Computed values

| Compound | Symmetry | Case | Functional | Remark | Result |
|---|---|---|---|---|---|
| amorphous In-Ga-Zn oxide (In:Ga:Zn = 1:4:1) | - | Ga atom (bonded to 6 O at 1.92 to 2.05 Å), defect-free, quenched sample 2 | HSE06 on r2SCAN geometries | such values missed their lab check; a learned potential made the glass | ⁷¹Ga quadrupole coupling C_Q (eQV_zz/h) 10.9 MHz |
| reaction Mo(CH3)F4* + H* → MoF4* + CH4* on the Mo(110) surface | - | - | harmonic transition-state theory on r2SCAN+rVV10//rev-vdW-DF2 | the same calculation in rev-vdW-DF2 missed its lab check on barriers; only an estimate, as no saddle converged | log10 k_fwd (s⁻¹ per site, unit coverages) at 200 °C 0.5; log10 k_fwd (s⁻¹ per site, unit coverages) at 300 °C 2.8; log10 k_fwd (s⁻¹ per site, unit coverages) at 400 °C 4.4; base-10 logarithm of the per-site reverse rate constant in s⁻¹ at 300 °C and unit coverages 0.2 |
| reaction CH2NH* → CH2* + NH* on Ru/Si-terminated CsCl-type RuSi(110) | - | - | RPBE//rev-vdW-DF2 | - | activation barrier relative to the adsorbed reactant 1.48 eV; apparent activation barrier, referenced to the gas-phase reactant 1.09 eV |
| gallium arsenide | - | F interstitial, N_defect = 1e20 cm^-3, charge state -1, free-carrier scattering omitted | HSE06 (partly with r2SCAN force constants) + T-matrix and Boltzmann transport | the same calculation in r2SCAN missed its lab check on dopants that give free carriers; the defect's scattering is probably a little low | mean inverse phonon lifetime at 0.5 THz from defect-induced force-constant changes alone 0.060 ns⁻¹; mean inverse phonon lifetime at 1 THz from defect-induced force-constant changes alone 18 ns⁻¹; mean inverse phonon lifetime at 1.5 THz from defect-induced force-constant changes alone 16 ns⁻¹; mean inverse phonon lifetime at 2 THz from defect-induced force-constant changes alone 35 ns⁻¹; mean inverse phonon lifetime at 3 THz from defect-induced force-constant changes alone 38 ns⁻¹; mean inverse phonon lifetime at 4 THz from defect-induced force-constant changes alone 7.8 ns⁻¹ |
| H-containing amorphous SiOCN (11 at.% H, simulated as Si40O40N18C10H14) | - | reaction Si-N + NH3 → Si-NH2 + H-N of one molecule with one Si-N bond, at one 1.75 Å bond picked for a low transition state and for a low product, with the attacked Si bonded to 2 O and 2 N, and the leaving N to 3 Si at angles of 125° and 126° to the bond | PBE0-D3(BJ) on r2SCAN+rVV10 geometries | the same calculation in r2SCAN+rVV10 missed its lab check on reaction energies; the glass is a bond-switching model | ΔrE relative to the infinitely separated molecule and glass, negative if exoergic -1.03 eV |
| Ge substituting for one Pd atom at a depth of 3.9 Å in Pd(100) | - | - | BEEF-vdW on rescaled rev-vdW-DF2 geometries | the same calculation in rev-vdW-DF2 missed its lab check on pure metals | ΔE_sub (Ge from Ge(s), Pd to Pd(s)) -1.64 eV |
| AlN(10-10), with one NH2 on each top Al and one H on each top N | - | band of the C-H stretch of CH2 bonded to C and N (the 3rd highest in wavenumber of 3 such; 4 modes per cell) at the reacting site after the step N-H* + Hf(NEtMe)4 → N-Hf(NEtMe)3* + HNEtMe, 0.9 nm² cell | rev-vdW-DF2 | the product may have lower forms | intensity-weighted band center in the harmonic approximation 2812 1/cm |
| amorphous multicomponent oxide with In, Ga and Zn cations in a mole ratio of 1:3:2 | - | O atom (bonded to 2 Ga and 1 Zn; 2.87 Å from the defect) at an O vacancy (charge 0; the missing O was bonded to 2 Ga and 1 Zn; nearest metals Ga at 1.5 Å, Ga at 1.8 Å, Zn at 2.7 Å, Ga at 3.4 Å and Zn at 3.5 Å) | r²SCAN | not checked against measurements; a learned potential made the glass; with the core hole its sign may differ | O 1s binding energy shift without final-state effects, relative to the O average in the defect-free film -0.02 eV; change in the atom's initial-state O 1s binding energy on introducing the defect 0.07 eV |
| gas-phase reaction Si(NEtMe)4 + NH3 → Si(NH2)(NEtMe)3 + HNEtMe | - | - | transition-state theory on ωB97M-V//PBE0-D3(BJ) | not checked against measurements; the barrier from the reactants' complex may be much higher | base-10 logarithm of the per-molecule reaction rate in s⁻¹ at 200 °C and p(co-reactant) = 100 Pa -17.7; base-10 logarithm of the per-molecule reaction rate in s⁻¹ at 300 °C and p(co-reactant) = 100 Pa -14.4; base-10 logarithm of the per-molecule reaction rate in s⁻¹ at 400 °C and p(co-reactant) = 100 Pa -12.0 |
| ZrBe2 | P6/mmm | - | LAK | not checked against measurements; the lattice has imaginary phonons at 295 K in one or more functionals | total Fermi surface area, summed over both spins 31.9 Å⁻²; Fermi velocity averaged over the Fermi surface 5.14 ×10⁵ m/s; electronic density of states at the Fermi energy, N(EF) 0.535 states/(eV atom) |
| gas-phase DEA channel SnH3(SiH3) + e⁻ → SnH3 + SiH3⁻ | - | - | CCSD(T)//ωB97X-D3(BJ) | not checked against measurements | thermochemical reaction threshold ΔE(0 K) 1.46 eV |
| wurtzite cadmium sulfide | P63mc, hexagonal | Hf-on-Cd substitution | DD-RSH-CAM + a hydrogenic model with r2SCAN's band mass | spin-orbit coupling matters here, and is left out; not converged with the cell's size; less sure for a partly filled d or f shell | charge-state transition level (2+/+) referenced to the VBM 2.69 eV; charge-state transition level (2+/+) under the CBM 0.12 eV; charge-state transition level (+/0) referenced to the VBM 2.78 eV; donor ionization energy (+/0) 0.03 eV |
| SiMe3(NMe2) adsorbed on Ge(100)-(2×1), with one H on each dimer atom | - | associative (non-dissociative) adsorption at 0.78 nm⁻² | RPBE-D3//r2SCAN+rVV10 | not checked against measurements | E_ads (negative for stable adsorption) -0.45 eV |
| methyl-terminated OSG (SiCOH) with Me/Si ≈ 0.33 (Si30C10O55H30 cell) | - | one Kr atom, in one cell's bottleneck window, ringed by 12 silicon and 12 oxygen atoms, centered 1.58 Å from the nearest atom of the unperturbed matrix, closest approach 2.65 Å between krypton and hydrogen | transition-state theory on r2SCAN+rVV10 | not checked against measurements; the glass is a bond-switching model; uncertain by an order of magnitude or more; a real film may be far more permeable | base-10 logarithm of the gas permeability of that cell in mol/(m·s·Pa) at 25 °C in the dilute limit -24.8; base-10 logarithm of the gas permeability of that cell in mol/(m·s·Pa) at 200 °C in the dilute limit -20.7; base-10 logarithm of the gas permeability of that cell in mol/(m·s·Pa) at 400 °C in the dilute limit -18.7 |
| gaseous GaMe2(OSiH3) | - | name: dimethyl(siloxo)gallium | binary-encounter-Bethe (BEB) theory on Hartree-Fock orbitals with an ωB97M-V threshold | not checked against measurements | Maxwellian EII rate coefficient at kT_e = 2 eV 2.3e-16 m³/s; Maxwellian EII rate coefficient at kT_e = 3 eV 2.2e-15 m³/s; Maxwellian EII rate coefficient at kT_e = 5 eV 1.6e-14 m³/s; Maxwellian EII rate coefficient at kT_e = 10 eV 9e-14 m³/s |
| clean Ge(001) 2×1 | - | reaction GeH4(g) → GeH3* + H* (dissociative adsorption; GeH3 goes to the Sn atom and H to the Ge atom) at neighbouring atoms of two dimers in one row (bare Ge and bare Sn), periodic surface cell, 2.56 nm² | rev-vdW-DF2//r2SCAN+rVV10 | not checked against measurements | adsorption energy before reaction, E(adsorbed) − E(separated) -0.30 eV; reaction energy with the separated reactants as the zero of energy, to the product -0.82 eV |
| O vacancy that has trapped two H in amorphous In–Ga–Zn oxide of composition In:Ga:Zn = 3:1:2 | - | avg. over sites | HSE06 (relaxed in HSE06) + transition-state theory with r2SCAN prefactors | a learned potential made the glass; not checked against measurements; in r2SCAN it would probably ionise first at some sites; a larger cell would probably lower r2SCAN's barrier at most sites | lg of the lowest-barrier 2 metal–H → H2 rate in s⁻¹, 0 charge state, 100 °C -1.4; lg of the lowest-barrier 2 metal–H → H2 rate in s⁻¹, 0 charge state, 250 °C 2.7; lg of the lowest-barrier 2 metal–H → H2 rate in s⁻¹, 0 charge state, 400 °C 5.0 |
| Ge in place of one Ir atom in the top plane of the Ir(100) surface | - | - | r2SCAN+rVV10 on rescaled rev-vdW-DF2 geometries | the same calculation in rev-vdW-DF2 missed its lab check on pure metals; the real surface reconstructs, unlike this one | ΔE_sub (Ge from Ge(s), Ir to Ir(s)) -1.22 eV; segregation energy ΔE_seg referenced to a like site 3.8 Å beneath the surface (negative values favour this site) -1.70 eV |
| amorphous InGaZnO4 | - | O atom (neighbours Zn at 1.87 Å (which has 4 O), Zn at 1.92 Å (4 O), Zn at 1.94 Å (4 O), Zn at 2.14 Å (5 O); 2.47 Å from the defect) at interstitial H (charge -1; as H on metal; nearest metals Zn at 1.7 Å, Zn at 1.7 Å, Zn at 2.6 Å, Zn at 2.8 Å and Zn at 3.3 Å) | LAK ΔSCF on r2SCAN geometries | not checked against measurements; a learned potential made the glass; usually not the lowest form at this charge; includes a lasting rearrangement of the glass; without the cell's charged background, about 0.2 eV higher per unit of positive charge | ΔBE(O 1s) relative to the O mean in the defect-free film -0.71 eV |
| bare Ru(0001) | - | tetrakis(dimethylamido)hafnium adsorbed on a full inhibitor layer of thiophene (bound by thiophene → C4H4S*; 2.5 per nm²), 1.57 nm² cell, gas at 10 Pa | transition-state theory on rev-vdW-DF2//r2SCAN+rVV10 | not checked against measurements; with estimated vibrations | log10(θ) at adsorption-desorption equilibrium for the intact molecule, 250 °C, reactions ignored -10.9 |
| Cu2HfIn | Fm-3m | (111) top surface, current along [10-1], single crystal with fully diffuse surfaces | r2SCAN + a Boltzmann size-effect model | not checked against measurements; its bulk resistivity comes from a calculation that missed its lab check | resistivity at 295 K for a film thickness of 5 nm 28.3 micro-ohm cm; resistivity at 295 K for a film thickness of 10 nm 20.2 micro-ohm cm; resistivity at 295 K for a film thickness of 20 nm 16.2 micro-ohm cm |
| P42/nmc-phase Hf0.5Zr0.5O2 whose cation sites are 6.25% Lu and whose O sites are 1.56% vacant, the vacancies compensating the dopant | - | epitaxial constraint: polar phase (001), biaxial strain +2%, orientation of lowest energy for this phase, 1 SQS, Hf15Zr15Lu2O63 | r2SCAN+rVV10 | the tetragonal cell is distorted, and is tetragonal only on average | Bader charge of Lu (average) 2.22 e; Bader charge of Hf (average) 2.71 e; Bader charge of Zr (average) 2.68 e; Bader charge of O (average) -1.35 e |
| monoclinic HfO2 | P21/c | interstitial Hf, charge -1, spin 1/2, about C1 symmetry, nucleus: Hf with 7 O at 2.08 to 2.32 Å and 1 Hf at 2.61 Å, 2.61 Å from the atom with the most spin | PBEsol on HSE06 geometries | - | Voronoi spin population of the atom 0.090 electrons |
| polar orthorhombic (Pca21) HfO2 with Y on 12.5% of the cation sites, Si on 6.25% of the cation sites and compensating vacancies on 3.12% of the O sites | - | stress-free, one quasi-random Hf26Y4Si2O62 cell, single domain, axis 1 the long one and 3 along the polarization as counted from fluorite | PBEsol | not checked against measurements; the polar phase is strongly distorted | elastic modulus C11 236 GPa; elastic modulus C22 334 GPa; elastic modulus C33 319 GPa; elastic modulus C23 98 GPa; elastic modulus C13 68 GPa; elastic modulus C12 85 GPa |
| elementary step HI* + O* → OH* + I* on NiSi2(111) with Si termination | - | - | harmonic transition-state theory on r2SCAN+rVV10//rev-vdW-DF2 | the same calculation in rev-vdW-DF2 missed its lab check on barriers; the path may rise further; only an estimate, as no saddle converged | log10 k_fwd (s⁻¹ per site, unit coverages) at 200 °C 11.7; log10 k_fwd (s⁻¹ per site, unit coverages) at 300 °C 11.8; log10 k_fwd (s⁻¹ per site, unit coverages) at 400 °C 11.9; base-10 logarithm of the per-site reverse rate constant in s⁻¹ at 300 °C and unit coverages -8.5 |
| hexagonal wurtzite AlN containing scandium on 16.7% of cation sites, arranged as whole columns along [0001] | - | stress-free Al40Sc8N48 supercell, lowest-barrier unconstrained polarization reversal pathway found in 48 f.u. | PBEsol | not checked against measurements | ferroelectric switching barrier 78.4 meV per formula unit |
| Co(cyclo[C(CHCH3)CHCHCHCH])(EtCp) adsorbed on Al/Co-terminated CoAl(110) | - | - | optB88-vdW//rev-vdW-DF2 | the same calculation in rev-vdW-DF2 missed its lab check | formation energy relative to Co(s), CH4(g) and H2(g) 13.03 eV |
| amorphous In-Zn mixed oxide with a molar In-to-Zn ratio of 2:1 | - | Zn atom (bonded to 5 O; 3.92 Å from the defect) at an O vacancy (charge +2; the missing O was bonded to 1 In and 3 Zn; nearest metals Zn at 2.0 Å, Zn at 2.0 Å, Zn at 2.3 Å, In at 2.7 Å and In at 3.3 Å) | r²SCAN | such values missed their lab check; a learned potential made the glass | nuclear quadrupole coupling constant C_Q of ⁶⁷Zn 8.1 MHz; η (EFG) 0.45 |
| α-cristobalite SiO2(101) with 4.9 single silanols per nm² | - | etch step (*O)Si(OH)3 + H2O(g) → *OH + Si(OH)4(g) (H2O breaking the last Si-O back bond, with a neighbouring group of the surface as the proton's relay; once the site has reacted with 2 H2O), 1.63 nm² cell | transition-state theory on r2SCAN+rVV10 | this method missed its lab check on barriers | log10 reaction rate (s⁻¹ per free site, from gas, 1 Torr, 250 °C) -7.2; log10 reaction rate (s⁻¹ per free site, from gas, 1 Torr, 600 °C) -4.0; log₁₀[k(25 °C)/s⁻¹] for reaction from the adsorbed complex -13.6; log₁₀[k(250 °C)/s⁻¹] for reaction from the adsorbed complex -2.7; log₁₀[k(600 °C)/s⁻¹] for reaction from the adsorbed complex 3.0 |
| [SiO2F(OH)]²⁻ dissolved in water | - | tetrahedral, spin multiplicity 1 | B3LYP-D4/C-PCM with no outer waters | - | length of the O–H bond to the most positive H atom 0.968 Å; zero-point energy (ZPE) 59.8 kJ/mol; coordination number of the Si center 4 |
| the reaction SiClI* → SiCl* + I* on Si-terminated TiSi(210) (axes b < c < a) | - | - | harmonic transition-state theory on rev-vdW-DF2 | this method missed its lab check on barriers | log10 of the forward rate coefficient in s⁻¹ at 200 °C 11.3; log10 of the forward rate coefficient in s⁻¹ at 300 °C 11.5; log10 of the forward rate coefficient in s⁻¹ at 400 °C 11.7; base-10 logarithm of the per-site reverse rate constant in s⁻¹ at 300 °C and unit coverages 12.4 |
| (Al, Ta)-codoped t-Hf0.5Zr0.5O2 (P42/nmc) with dopants on 3.12% and 3.12% of cation sites, respectively | - | no applied stress, one SQS realization with cell contents Hf15Zr15AlTaO64 | r2SCAN+rVV10 | this method missed its lab check | total energy relative to the ferroelectric orthorhombic phase (Pca21) 35.0 meV per formula unit |